ordered InP0.75As0.25 (space group R-3m) | r²SCAN | electronic DOS in a window of about ±0.2 eV centered on the Fermi energy: 0.469 states/eV per atom
Cd6 S1 Se2 Te3 (space group P3m1) | PET-OMat-S (machine-learned potential) | frequency of the lowest Γ-point optical mode (negative values denote imaginary frequencies): 18.90 cm-1
ordered PdGe0.25Si0.75 (space group Pm), (001)-plane biaxial strain: +3.6% | PBEsol | atomic volume: 15.4 Å³ per atom
Cr3CP (space group Cmcm) | PBE | net magnetization: 0.00 μB/atom
Cl1 N1 Zr1, isolated sheet | revPBE | electron affinity (EA): 4.73 eV
La8Mn4O17 (space group C2) | PBE+U | net magnetization: 0.62 μB/atom
ordered AlSe0.5S0.5 (space group Pmn21), under uniaxial strain of +0.8% in the [100] direction | PBE | atomic volume: 25.5 Å³ per atom
Bi2 Ge2 Se2 Te3 (space group Cm) | PBEsol | theoretical density: 6.934 g/cm^3 | average nearest-neighbor distance: 2.763 Å | a-axis length: 13.27 Å | unit-cell edge length b: 5.941 Å | lattice parameter c: 9.412 Å | β (conventional cell): 134.5 degrees